Simulation summary

Within PBE0-D3(BJ)/SMD//B3LYP-D4, aqueous OH⁻ etching of the Si–Si bond in SiF3-SiH2BH3⁻, a cluster model of B-doped Si (3 further explicit waters, etchant at 1 mol/L, associative path) (remark: this method missed its lab check; the change with temperature is unreliable; continuum solvation is poor at so high a charge) is found to have a log10 k (Eyring, per bond, k in s⁻¹, 80 °C, 1 M etchant) of -4.6.
An H atom (neighbours Zn at 1.61 Å (which has 3 O), Zn at 1.71 Å (5 O); nearest O at 2.49 and 2.53 Å) at interstitial H (charge -1; as H on metal; nearest metals Zn at 1.6 Å, Zn at 1.7 Å, Zn at 2.7 Å, Zn at 2.9 Å and Zn at 3.0 Å) in amorphous GaZnO_x (Ga/Zn = 1/5) was studied in LAK on r2SCAN geometries (remark: such values missed their lab check, which had only other elements; a learned potential made the glass; usually not the lowest form at this charge; includes a lasting rearrangement of the glass), where its quadrupolar coupling C_Q(²H) equals 0.084 MHz and its η_Q equals 0.20.
Within ωB97M-V//ωB97X-D3(BJ), the reactant adduct Sb(N(CH3)2)3···OH of the gas-phase abstraction leading to Sb(CH3NCH2)(N(CH3)2)2 + H2O (doublet) (remark: not checked against measurements) is found to have a 298 K enthalpy referenced to the isolated reactants of -152.3 kJ mol⁻¹.
solid Cr(C15H39N4Si3) (C15H39N4Si3 has SMILES C[Si](C)(C)[N-]CCN(CC[N-][Si](C)(C)C)CC[N-][Si](C)(C)C) (molecular crystal, space group P21/c, 4 formula units per primitive cell) was studied in rev-vdW-DF2, where its ρ equals 1.175 g/cm3 and its lattice parameter along the unique axis equals 15.611 Å.
Ti transport along the Σ9 (221) symmetric [1-10]-tilt grain boundary in face-centered cubic Rh was studied in RPBE (remark: the same calculation in r2SCAN missed its lab check), where its Ti–V pair migration energy along [1-10] (Rh sites) equals 0.80 eV, its Ti–V pair migration energy along [11-4] (Rh sites) equals 1.12 eV, its barrier to titanium migration by an interstitial or interstitialcy mechanism along [1-10] equals 0.47 eV and its barrier to titanium migration by an interstitial or interstitialcy mechanism along [11-4] equals 1.28 eV.
the reaction Al(C2H5)(Cp)* → Al(C2H5)* + (Cp)* on Al/Cu-terminated θ-CuAl2(101) was studied in optB88-vdW//rev-vdW-DF2 (remark: this method puts whole depositions too far uphill), where its reaction energy for separately adsorbed reactants and products equals 0.00 eV.
Within binary-encounter-Bethe (BEB) theory on G0W0 levels//ωB97X-D3(BJ), gaseous Be(OH)2 (name: dihydroxoberyllium) (remark: this method missed its lab check) is found to have a maximum total ionisation cross section by electron impact of 5.67 Å².
Within GGA-PBEsol, perovskite (BaTiO3)_8 containing 1 Ba-site Na and 1 Ti-site Nb (one quasi-random cell, stress-free, space group R3m, pseudocubic axes a ≤ b ≤ c, single domain at 0 K and fixed strain) (remark: the same calculation in r2SCAN+rVV10 missed its lab check; the cell is polar, so this may be a frozen ferroelectric's response) is found to have a static relative permittivity ε_r (lowest principal value) of 50.5, a second-largest principal static dielectric constant of 81.9 and a largest principal component of the total (electronic + ionic) static dielectric tensor of 81.9.